DFT results

monoclinic bismuth ruthenium oxide Bi2RuO5 (P2_1/c) was studied in r2SCAN, where its conduction-band effective mass equals 6.00 m0.